Simulation summary

[rMS-RPBEl] V₃W₅ [Im3̄m]: ΔHf = -0.11 eV/atom
[rSCAN] Cu₂ZnGeTe₂Se₂ [P1] (remark: doubtful: it includes the strain energy of another functional's geometry): ΔHf = -0.33 eV/atom
[BEEF-vdW] CoZnSn₂O₆ [R3]: ΔHf = -1.39 eV/atom
[r2SCAN+D3(BJ)-ATM] In2ZnGeN4 [I-4]: ΔHf = -0.22 eV/atom
[optB88-vdW] Ni7Zn [Fm-3m]: ΔHf = -0.07 eV/atom
[SG4] Ta6MoW3 [Amm2]: ΔHf = -0.10 eV/atom
[MACE-MPA-0 (machine-learned potential)] Mn₄FeNi₃ [Fmm2]: ΔHf = 0.02 eV/atom
[DFT (PBEsol)] InGa₃PSb₃ [P3m1]: ΔHf = -0.07 eV/atom
[HSE06 hybrid DFT] NbWMoSi₆ [Fmm2]: ΔHf = -0.46 eV/atom
[PET-OMAD-S (machine-learned potential)] YSc₃S₄ [Pm3̄m]: ΔHf = -2.03 eV/atom
[vdW-DF2] hexagonal YInO₃ [P6₃cm]: ΔHf = -2.90 eV/atom
[HSE06 hybrid DFT] ZrMo₂Si₆ [C222]: ΔHf = -0.49 eV/atom
[AM05] PdGeTe [F4̄3m]: ΔHf = -0.25 eV/atom
[SevenNet-0 (machine-learned potential)] Ag3SeF [R3]: ΔHf = -0.43 eV/atom
[HSE06 hybrid DFT] Cu₂TlBSe₄ [I4̄] (remark: doubtful: it includes the strain energy of another functional's geometry): ΔHf = -0.25 eV/atom
[RPA@PBEsol] Ti₂Ir₃Al [P4/mmm] (remark: doubtful: it includes the strain energy of another functional's geometry): ΔHf = -0.93 eV/atom
[vdW-DF3-opt2] NbPt₂S₃Se₃ [P3m1]: ΔHf = -0.58 eV/atom
[r2SCAN meta-GGA] I-Cu2WS4 [I-42m] (remark: doubtful: it includes the strain energy of another functional's geometry): ΔHf = -0.55 eV/atom
[optB88-vdW] Pt₃TeS₄Se [R3]: ΔHf = -0.47 eV/atom
[DFT (PBEsol)] TiCu₄Al₃ [P4/mmm]: ΔHf = -0.26 eV/atom
[r2SCAN+SOC] SrCaNb2B8 [Immm]: ΔHf = -0.50 eV/atom
[DFT-LDA] Mg₂RuIn₂Ga [C2/m] (remark: doubtful: it includes the strain energy of another functional's geometry): ΔHf = -0.10 eV/atom
[optB88-vdW] MgV₂Rh₃ [P4/mmm]: ΔHf = -0.42 eV/atom
[r2SCAN+D3(BJ)] Li5YO4 [C2/m] (remark: doubtful: it includes the strain energy of another functional's geometry): ΔHf = -2.32 eV/atom